DFT results

1. Ba₂HgPSb (space group #2): r2SCAN calculated max. energy gap near EF 0.518 eV, calculated energy gap between occupied and unoccupied states 0.518 eV